Simulation summary

1. CdPbO3 (space group R-3), (0001) surface, 10.0 Å film: DFT (r2SCAN) ionization potential 6.6 eV
2. Ir4Rh5Ni(110) slab (space group No. 123), 3.8 Å thin film: DFT-PBEsol net magnetic moment μ 0.1 μB/atom
3. YPdBi2(100) slab (space group No. 129), 4.6 Å thin film: vdW-DF3-opt2 (remark: doubtful: it includes the strain energy of another functional's geometry) surface energy 0.8 J m-2
4. TiNbWAl9 (space group No. 8): hybrid DFT (HSE06) density of states within about 0.4 eV of the Fermi energy 0.137 states/eV per atom
5. CsY2F7 (space group No. 65), neutral V_F (site 3 of 3), cell size N_atoms = 40: N12 (remark: doubtful: the moment doesn't fit the electron count, so bands are partly filled on this k-mesh) net spin magnetization integrated over the cell 0.718 μB, maximum site-projected spin moment 0.121 μB
6. dittmarite-type KH2CoPO5, Ge_P, 1 out of 4: DFT (r2SCAN) net spin magnetization integrated over the cell 13 μB, maximum site-projected spin moment 2.774 μB
7. LaIrNi2(11-20) slab (space group No. 160), 4.2 Å thin film: HISS+SOC electron work function 4.0 eV
8. Cd2Zn3SeSTe3 (space group Cm): DFT (r2SCAN) CBM effective mass 0.12 mₑ
9. ordered BaPt3Sn0.5Ge0.5 (space group No. 12), neutral Ge_i, cell size N_atoms = 30: DFT (r2SCAN) (remark: doubtful: a reported test of magnetic order or of stability may not show what is said of it) maximum host-atom displacement 1.700 Å
10. ordered CaPb2Se1.5S1.5 (space group No. 47): DFT (LDA) (remark: doubtful: it includes the strain energy of another functional's geometry) E_f -1.1 eV per atom
11. YAu2Ga2(100) slab (space group No. 129), 8.5 Å thin film: hybrid DFT (HSE06) (remark: doubtful: it includes the strain energy of another functional's geometry) surface energy 1.1 J m-2
12. B5N4P (space group Imm2), neutral B vacancy (next to 2 N and 2 P), 70-atom cell: DFT (r2SCAN) mean radial displacement of the defect's first coordination shell (positive outward) -0.040 Å, maximum host-atom displacement 0.288 Å
13. TiVO4(010) slab (space group No. 44), 5.6 Å thin film: DFT-PBEsol net magnetic moment μ 0.1 μB/atom
14. ordered In0.375Ga0.375Al0.25N (space group No. 6), neutral V_N (site 8 of 8), cell size N_atoms = 32: DFT (r2SCAN) mean radial displacement of the defect's first coordination shell (positive outward) 0.020 Å, maximum host-atom displacement 0.377 Å
15. Zn3Sb2 (space group P-1): DFT-PBEsol density of states within about 0.2 eV of the Fermi energy 0.041 states/eV per atom
16. Pt2Se3 (space group No. 12), neutral Se_i, supercell of 30 atoms, under selenium-rich conditions: DFT (LDA) (remark: doubtful: it includes the strain energy of another functional's geometry) defect formation enthalpy ΔHf 1.7 eV
17. ordered BiSbSe0.5Te2.5 (space group No. 12), Mn_Bi, 1 out of 6: HSE06+D3(BJ) (remark: doubtful: it includes the strain energy of another functional's geometry) ΔE_sub -0.7 eV
18. GeBi2Te4 (space group R-3m): hybrid DFT (HSE06) calculated maximum gap around the Fermi energy 1.046 eV, calculated HOMO-LUMO gap 1.046 eV; vs expt.: band gap = 0.18 eV
19. Fr3K2AgP2 (space group No. 166): PET-MAD-S 1.6 (machine-learned potential) E_f -0.3 eV per atom
20. CaGe2O5 (space group Pbam), V substituting for Ge (6-fold site), 1 in 8: hybrid DFT (HSE06) calculated HOMO-LUMO gap 3.539 eV, net spin magnetization integrated over the cell 1 μB, maximum site-projected spin moment 0.857 μB
21. TaTi3Ru4 (space group Im-3m): RPA@r²SCAN mixing energy relative to TiRu and TaRu in the Pm-3m structure -32.06 meV atom⁻¹
22. MgPtIn, (110) surface slab, thickness ~11 Å, Ga replacing the outermost In atoms: HISS+SOC calculated bandgap 0.0 eV
23. Co8Au (space group I4/mmm): DFT-PBEsol shear sound speed (polycrystalline) 3.108 km/s, Debye characteristic temperature from elastic data 462.1 K
24. CrPdAs(010) slab (space group No. 62), 3.8 Å thin film: r²SCAN+SOC surface energy 1.1 J m-2